Calculated properties

monoclinic cesium terbium dysprosium sulfide (Cs3Tb2DyS6) (C2/m, no. 12), terbium on the cesium site, site 4g at 0 0.33 0, in the growth that favours it most | r2SCAN+rVV10 with HSE06 band edges (remark: further charges may be stable) | E_form at the VBM (q = +2): -2.25 eV | E_form at the VBM (q = +1): 0.12 eV
tetragonal LaZnPO (P4/nmm, no. 129), nickel substituting for zinc, in the growth that favours it most | r2SCAN with HSE06 band edges (remark: further charges may be stable) | E_form at the VBM (q = +2): 1.02 eV | E_form at the VBM (q = 0): 0.88 eV | E_form at the VBM (q = -1): 1.69 eV | E_form at the VBM (q = -2): 2.90 eV